Computed values

- La<sub>2</sub>V<sub>2</sub>C<sub>3</sub> in C2/m: vdW-DF (remark: doubtful: it includes the strain energy of another functional's geometry) E<sub>form</sub> -0.45 eV atom⁻¹
- MnCoPd2 in C2/m: rVV10 (remark: doubtful: it includes the strain energy of another functional's geometry) E<sub>form</sub> 0.09 eV atom⁻¹